DFT results

CO$_2$_ads on iridium (111) / rev-vdW-DF2 / O–C bond length in the adsorbate: 1.17 Å